Simulation summary

Compound  Symmetry  System  Theory  Mean outward relaxation of the nearest neighbours around the defect [angstrom]  Maximum atomic displacement in the host lattice [angstrom]
LaAuCu4  F-43m  neutral Au-on-Cu antisite, 24-atom cell  DFT-r2SCAN  0.067  0.100
Al4Pt3TiY2  P-4m2  neutral antisite Ti on the Al sublattice (site 1 of 3), supercell of 30 atoms  DFT-r2SCAN  0.005  0.050
TiRu6Si5  C2/m  neutral Si vacancy (site 1 of 3), 36-atom cell  DFT-r2SCAN  0.037  0.091
AlPd12Mg3  P4/mmm  neutral Pd vacancy (site 2 of 5), supercell of 32 atoms  DFT-r2SCAN  -0.088  0.142
IrFeHf2  P4/mmm  neutral Fe vacancy, supercell of 32 atoms  DFT-r2SCAN  -0.023  0.023
GaIn7As5Sb3  Pm  neutral As vacancy (site 5 of 5), supercell of 32 atoms  DFT-r2SCAN  -0.221  1.076
AlAuV4C2  P-6m2  neutral Al vacancy, supercell of 32 atoms  DFT-r2SCAN  -0.011  0.070
Zr3HfSeTe7  Pm  neutral Te vacancy (site 4 of 7), supercell of 24 atoms  r2SCAN+D3(BJ)  0.045  0.071
KBC4N4  I41/a  neutral C vacancy, supercell of 40 atoms  DFT-r2SCAN  -1.045  1.066
Zr3Hf3CN3  P1  neutral antisite Hf on the Zr sublattice (next to 2 C and 4 N), supercell of 30 atoms  DFT-r2SCAN  -0.020  0.023
Nb2TaC3  C2/m  neutral Nb vacancy (site 3 of 3), supercell of 36 atoms  DFT-r2SCAN  0.035  0.125
BiInPt5  P4/mmm  neutral antisite Pt on the Bi sublattice, supercell of 28 atoms  DFT-r2SCAN  -0.063  0.063
Zn7S2Se5  Cm  neutral Zn vacancy (site 6 of 7), supercell of 42 atoms  DFT-r2SCAN  0.042  0.113
TaVC2  P4mm  neutral antisite Ta on the vanadium sublattice (site 3 of 3), supercell of 48 atoms  DFT-r2SCAN  0.032  0.038
SnGe4Si9  R3m  neutral Ge vacancy (next to 1 Si and 3 Sn), supercell of 42 atoms  DFT-r2SCAN  -0.350  0.439
YNi4Sb2  P42/mnm  neutral Sb-on-Y antisite, 28-atom cell  DFT-r2SCAN  0.013  0.041
CoGeTe  Pbca  neutral Co vacancy, supercell of 24 atoms  DFT-r2SCAN  0.018  0.170
HfScBa2O6  Fm-3m  neutral Ba vacancy, supercell of 30 atoms  DFT-r2SCAN  0.068  0.103
Al2PdPtLa  P4/nmm  neutral Pt vacancy, supercell of 30 atoms  DFT-r2SCAN  0.136  0.151
Cs2ZrO3  Cmcm  neutral Zr vacancy, 36-atom cell  DFT-PBEsol  0.276  0.378
Zr2Hf3S5Se5  P3m1  neutral antisite S on the Se sublattice (site 1 of 5), supercell of 45 atoms  r2SCAN+D3(BJ)  -0.035  0.036
Al3Ga8  C2/m  neutral Al vacancy (next to 1 Al and 11 Ga), supercell of 44 atoms  DFT-PBEsol  -0.086  0.139
Pt3Fe5  Cmmm  neutral antisite Fe on the Pt sublattice (next to 8 Fe and 4 Pt), supercell of 32 atoms  DFT-r2SCAN  -0.017  0.044
Ga7As2Sb5  Cm  neutral antisite Sb on the Ga sublattice (site 6 of 7), supercell of 42 atoms  DFT-r2SCAN  0.230  0.310